Compound  System  Theory  VBM depth below vacuum [eV]
NbS2Br2  tellurium atom occupying a bromine lattice site (Te_Br) in a sheet, 1 out of 12  PBEsol  5.36